Simulation summary

Crystal  Symmetry  Case  Method  Result
Ta2Sb3As  P1  -  HSE06  theoretical VBM–CBM gap 0.00 eV
cubic CsO4Cl  -  -  HSE06  lowest q = 0 optical phonon frequency ν_opt (minus sign if imaginary) 29.15 1/cm
tetragonal TaNbCo2Si2  P-4m2  -1.5% biaxial strain in the (001) plane  r²SCAN  εzz (z normal to the (001) plane) 1.106 %
rhombohedral ordered MgS0.2Te0.8  R3m  -  r²SCAN0  theoretical direct band gap 3.706 eV
trigonal Hf3Si5C8  P3m1  -  PBEsol  electron effective mass m* 0.62 mₑ
trigonal SrCoO6Br  P312  -  LDA+U  low-frequency dielectric constant 9.6
tetragonal ScTiNi4Al2  P4/mmm  -  HSE06  cell volume per atom 13.0 Å³/atom
NbAu6Ga  P4/mmm  -  MACE-MPA-0 (machine-learned potential)  Hill shear modulus 15.24 GPa; polycrystalline Young's modulus (Hill) 43.99 GPa; second-order elastic constant C11 149.2 GPa; second-order elastic constant C12 120.6 GPa; second-order elastic constant C13 123.4 GPa; second-order elastic constant C33 137.3 GPa
cubic MgPo  F-43m  -  LDA  cell volume per atom 35.3 Å³/atom
MgLaPd2Ge2  P-3m1  -  BLYP  cell volume per atom 20.9 Å³/atom
tetragonal ordered Cd0.8Zn0.2Se  I-4m2  -  r²SCAN  electron effective mass m* 0.10 mₑ
In2SnI4  C2/m  at 2 GPa  MS-B86bl  cell volume per atom 37.2 Å³/atom